DFT results

paraelectric barium monoaluminate was studied in r2SCAN+rVV10, where its shear modulus of elasticity equals 43 GPa and its Young modulus equals 113 GPa.
double perovskite lanthanum zinc titanate was studied in DFT-r2SCAN, where its shear modulus of elasticity equals 73 GPa and its Young modulus equals 190 GPa.
Within DFT-r2SCAN, Fe5Pt4Au (space group P4/m, #83) is found to have a shear modulus of elasticity of 88 GPa and a Young modulus of 230 GPa.
BeZrTa2N4 (space group P2/m, #10) was studied in DFT-r2SCAN, where its shear modulus of elasticity equals 146 GPa and its Young modulus equals 368 GPa.
Within DFT-r2SCAN, CaY2HfTe6 (space group C2/m, #12) is found to have a shear modulus of elasticity of 15 GPa and a Young modulus of 36 GPa.
NaBiSn3(PO4)6 (space group R3, #146) was studied in r2SCAN+rVV10, where its shear modulus of elasticity equals 43 GPa and its Young modulus equals 107 GPa.
Within r2SCAN+rVV10, ordered In0.5Al0.5Sb (space group Pmc2_1, #26) is found to have a shear modulus of elasticity of 26 GPa and a Young modulus of 68 GPa.
LaDyGe (space group I4/mmm, #139) was studied in DFT-r2SCAN, where its shear modulus of elasticity equals 36 GPa and its Young modulus equals 89 GPa.
Cs2ZnTiTe4 (space group Fddd, #70) was studied in DFT-r2SCAN, where its shear modulus of elasticity equals 5 GPa and its Young modulus equals 14 GPa.
Within DFT-r2SCAN, V6Au3C4 (space group P-31m, #162) is found to have a shear modulus of elasticity of 92 GPa and a Young modulus of 239 GPa.
Fe2Si (space group P-3m1) was studied in DFT-r2SCAN, where its shear modulus of elasticity equals 149 GPa and its Young modulus equals 371 GPa.
Within DFT-r2SCAN, Sm2Ge2O7 (samarium pyrogermanate) (space group P4_12_12, #92) is found to have a shear modulus of elasticity of 51 GPa and a Young modulus of 137 GPa.
Within DFT-r2SCAN, YAl3S6 (space group P4/ncc) is found to have a shear modulus of elasticity of 23 GPa and a Young modulus of 56 GPa.
Hf6Zr7AsN12 (space group P-6m2, #187) was studied in DFT-r2SCAN, where its shear modulus of elasticity equals 161 GPa and its Young modulus equals 397 GPa.
LuNi2O5 (space group Pbam, #55) was studied in r2SCAN+U, where its shear modulus of elasticity equals 101 GPa and its Young modulus equals 256 GPa.
Within r2SCAN+rVV10, RhTaO4 (space group I4_1md, #109) is found to have a shear modulus of elasticity of 89 GPa and a Young modulus of 240 GPa.
Zr4Sb2O (space group I4/mmm, #139) was studied in DFT-r2SCAN, where its shear modulus of elasticity equals 25 GPa and its Young modulus equals 70 GPa.
Pd3As2 (space group Ibam, #72) was studied in DFT-r2SCAN, where its shear modulus of elasticity equals 41 GPa and its Young modulus equals 112 GPa.
LiZn2InTe4 (space group I-42m) was studied in r2SCAN+rVV10, where its shear modulus of elasticity equals 17 GPa and its Young modulus equals 45 GPa.
Within DFT-r2SCAN, Ca2BeZn3P4 (space group C2/m, #12) is found to have a shear modulus of elasticity of 53 GPa and a Young modulus of 129 GPa.
Within r2SCAN+rVV10, In2GaAlP4 (space group Pc, #7) is found to have a shear modulus of elasticity of 42 GPa and a Young modulus of 108 GPa.
CsHfReN4 (space group Pna2_1, #33) was studied in r2SCAN+rVV10, where its shear modulus of elasticity equals 19 GPa and its Young modulus equals 45 GPa.
NbNi4IrCuTe2 (space group C2/m, #12) was studied in DFT-r2SCAN, where its shear modulus of elasticity equals 54 GPa and its Young modulus equals 140 GPa.
Within DFT-PBEsol, monoclinic SrBiO3 is found to have a shear modulus of elasticity of 53 GPa and a Young modulus of 138 GPa.
ThHfZrN4 (space group Cmc2_1, #36) was studied in DFT-r2SCAN, where its shear modulus of elasticity equals 124 GPa and its Young modulus equals 312 GPa.
Within DFT-r2SCAN, palmierite-type Ba3Nb2O8 (space group R-3m, #166) is found to have a shear modulus of elasticity of 27 GPa and a Young modulus of 73 GPa.
Within DFT-r2SCAN, AgSbO3 (silver antimonate) (space group F-43m, #216) is found to have a shear modulus of elasticity of 74 GPa and a Young modulus of 191 GPa.
Ba4Fe6O12Te (space group I-43m, #217) was studied in r2SCAN+U+rVV10, where its shear modulus of elasticity equals 22 GPa and its Young modulus equals 60 GPa.
RbK2Rh9In3Sn8 (space group P-6m2) was studied in r2SCAN+rVV10, where its shear modulus of elasticity equals 16 GPa and its Young modulus equals 43 GPa.
Within DFT-r2SCAN, Hf2Zr2C2O2N (space group R-3m, #166) is found to have a shear modulus of elasticity of 138 GPa and a Young modulus of 345 GPa.
Sc8Pt24B (space group Pm-3m, #221) was studied in DFT-r2SCAN, where its shear modulus of elasticity equals 87 GPa and its Young modulus equals 230 GPa.
Within r2SCAN+rVV10, Li2MgBr4 (space group Cmmm, #65) is found to have a shear modulus of elasticity of 16 GPa and a Young modulus of 40 GPa.